Calculated properties

| compound | symmetry | case | functional | result |
|---|---|---|---|---|
| Ba₁₅MoP₄₈ | P1 | spin-paired calculation | r2SCAN+rVV10 | crystal density 3.82 g/cc; cohesive energy 4.02 eV/atom |
| In2Te2S | Cc | - | hybrid DFT (HSE06) | calculated minimum vertical gap between the valence and conduction bands 0.99 eV; calculated Eg^SOC 0.91 eV |